Simulation summary

Calculations on a (100)-oriented surface of HfMoO<sub>4</sub> (space group Cmmm) (slab thickness = 6.7 Å) with PBEsol+SOC (remark: doubtful) yield an electron work function of 4.77 eV.